MoWGe2Si2 (C2/m, no. 12), v_Mo^{0}, 36-atom cell, chemical potentials of the pure elements
functional: PET-OMat-S (machine-learned potential)
formation energy: 3.33 eV

In3NPAs (Imm2), neutral N vacancy, 30-atom cell, from the pure elements
functional: DFT-PBE
remark: doubtful: it includes the strain energy of another functional's geometry
formation energy: 0.60 eV

HgZn2SeTe2 (P3m1), neutral Hg-on-Te antisite (next to 4 Zn), 24-atom cell, from the pure elements
functional: MACE-MPA-0+D3(BJ) (machine-learned potential)
formation energy: 2.29 eV

CdHg3Zn2Te6 (P1), neutral Hg interstitial, 24-atom cell, from the pure elements
functional: PET-OMat-S+D3(BJ) (machine-learned potential)
formation energy: 0.94 eV

BeGeAsP (Pm, no. 6), Ge_i^{0}, 32-atom cell, chemical potentials of the pure elements
functional: PET-OMat-S (machine-learned potential)
formation energy: 2.84 eV

Ge3Si3N8 (P-6, no. 174), Si_Ge^{0}, 28-atom cell, chemical potentials of the pure elements
functional: WC
remark: doubtful: it includes the strain energy of another functional's geometry
formation energy: -2.48 eV

Ta2LuYO8 (P2, no. 3), Lu_i^{0}, 24-atom cell, chemical potentials of the pure elements
functional: DFT-PBE
remark: doubtful
formation energy: 2.60 eV

rhombohedral CsGeBr3 (R3m), neutral Br vacancy, 35-atom cell, from the pure elements
functional: DFT-PBEsol
formation energy: 2.70 eV